HSE06 ΔSCF on r2SCAN+rVV10 geometries run on α-cristobalite SiO2(101) with 4.9 single silanols per nm², C atom (in C2H2; bonded to H and C, and to Si of the surface) of reacted C2H2 (turned into C2H3O (with OH from the slab, on Si)), coverage 0.61 per nm² (remark: not checked against measurements; other products may be lower) finished: core-level C 1s binding-energy shift (relative to C bonded to H and C in gaseous C2H2) = -1.77 eV
PBEsol ΔSCF on r2SCAN+rVV10 geometries run on (0001) face of ruthenium with 25% of its hcp hollows filled by oxygen in a 2×2 superstructure, C atom (in C9H9O3Ru; bonded to 3 C and Ru; one of 2 alike) of the adsorbed product of the step Ru(dmbd)(CO)3 → C9H9O3Ru* + H* (Ru(dmbd)(CO)3 dissociates at a C-H bond of one of the diene's methyls; dmbd = 2,3-dimethylbutadiene), areal coverage of 0.99 per square nanometer (remark: not checked against measurements; the product may have lower forms) finished: core-level C 1s binding-energy shift (relative to C bonded to 3 C and Ru in gaseous Ru(dmbd)(CO)3, after adding the adsorbate-free surface's work function) = -1.04 eV
HSE06 ΔSCF on r2SCAN+rVV10 geometries run on hydroxylated m-HfO2(-111) with terminal and bridging OH coverages of 2.3 and 2.3 nm⁻², C atom (bonded to 3 H and C; one of 2 alike) of intact adsorbed AlMe2(OiPr), areal coverage of 0.76 per square nanometer (remark: not checked against measurements) finished: core-level C 1s binding-energy shift (relative to C bonded to 3 H and C in gaseous AlMe2(OiPr)) = -0.92 eV